Simulation summary

PET-MAD-S 1.6 (machine-learned potential) run on SrPb2SiCl2 (C2/m) (remark: doubtful: the cell and its end members may not have kept one structure) finished: mixing energy relative to Sr3SiCl2 and Pb3SiCl2 in the Immm structure = -180.4 meV/atom